rev-vdW-DF2 on r2SCAN+rVV10 geometries predicts that one H2O molecule in porous organosilica glass (SiCOH) with Me/Si = 2/3 (simulation cell: Si27C18O45H54) (single-cell bottleneck, center-to-nearest-atom distance 2.4 Å in the pristine glass, closest gas–glass approach 2.32 Å between H and H) (remark: the same calculation in r2SCAN+rVV10 missed its lab check on average over such films; the glass is a bond-switching model; one of the path's saddles is unconfirmed, so the barrier may be too low; a lower path may be missing) has an energy barrier for permeation from the gas phase to the highest saddle point on the most favourable path through the glass of -0.18 eV and an activation energy for diffusion, from the most stable site to the top of the easiest path through the glass of 0.26 eV. PBE0-D3(BJ) on r2SCAN+rVV10 geometries gives one Cl2 molecule in SiO2 in the amorphous state (bottleneck of one cell, ring = 9 Si + 9 O, d(bottleneck center–nearest atom) = 2.46 Å in the unperturbed host, guest–host d_min = 2.85 Å for Cl···O) (remark: not checked against measurements; a learned potential made the glass) an energy barrier for permeation from the gas phase to the highest saddle point on the most favourable path through the glass of 0.20 eV and an activation energy for diffusion, from the most stable site to the top of the easiest path through the glass of 0.78 eV.